Calculated properties

Compound & Space group & System & Method & Remark & Result \\
\hline
SrAuAl2Ge & No. 107 & at 0.5 GPa & LAK & - & D(E) averaged from about 0.2 eV below to about 0.2 eV above EF 0.230 states/eV per atom \\
VS3 & No. 63 & - & r2SCAN+D3(BJ) & not the ground state; doubtful: a missing or small moment may come from starting with too little spin, or none & D(E) averaged from about 0.2 eV below to about 0.2 eV above EF 0.498 states/eV per atom \\
Hf2Pt2Co2ZnGa & No. 115 & - & optB88-vdW & - & D(E) averaged from about 0.2 eV below to about 0.2 eV above EF 0.677 states/eV per atom; spin polarization P close to the Fermi level -22.89 %; maximum spin magnetic moment on a single atom 0.914 μ_B \\
CrNbO3 & No. 167 & - & DFT (PBEsol) & - & D(E) averaged from about 0.2 eV below to about 0.2 eV above EF 0.624 states/eV per atom; spin polarization P close to the Fermi level 50.03 %; maximum spin magnetic moment on a single atom 3.471 μ_B \\
TiAu2 & I4/mmm & +1.5% biaxial strain in the (110) plane & DFT (PBEsol) & - & D(E) averaged from about 0.2 eV below to about 0.2 eV above EF 0.620 states/eV per atom; average Fermi velocity 2.186 10⁵ m/s; spin polarization P close to the Fermi level 35.47 %; maximum spin magnetic moment on a single atom 0.237 μ_B; average in-plane stress (tensile positive) 5.157 GPa \\
CsTlRuF6 & No. 216 & - & TM & - & D(E) averaged from about 0.2 eV below to about 0.2 eV above EF 0.904 states/eV per atom; spin polarization P close to the Fermi level -100 %; maximum spin magnetic moment on a single atom 1.501 μ_B \\
Ti3Ga & No. 139 & - & MS-PBEl & - & D(E) averaged from about 0.2 eV below to about 0.2 eV above EF 0.876 states/eV per atom; average Fermi velocity 2.631 10⁵ m/s \\
CaFeNiSi2 & I-4m2 & -2% biaxial strain in the (001) plane & HSE06 hybrid DFT & - & D(E) averaged from about 0.2 eV below to about 0.2 eV above EF 0.238 states/eV per atom; energy relative to the unstrained structure 10.63 meV/atom; average in-plane stress (tensile positive) -5.801 GPa \\